crystal & symmetry & method & real part of the dielectric constant at a wavelength of 633 nm & Im(ε) at 633 nm \\
\hline
Zr$_{2}$MoRh & Fm$\bar{3}$m & r2SCAN & -2.6 & 25 \\
B2 ScIr & - & r2SCAN & -10 & 12 \\
CaAg2Sn2 & I4/mmm & r2SCAN & 1.3 & 12 \\
Fe6CoIr & Cmmm & r2SCAN & -1.1 & 20 \\
La$_{2}$Ga$_{3}$Al$_{5}$ & P$\bar{4}$m2 & r2SCAN & -6.2 & 26 \\
Sc$_{4}$MgZnAl$_{2}$ & R$\bar{3}$m & r2SCAN & -2.1 & 24 \\
Y5SbAs4 & I4/m & r2SCAN+rVV10 & 8.2 & 11 \\
Zr$_{4}$CP$_{2}$N & P$\bar{3}$m1 & r2SCAN & 3.3 & 16 \\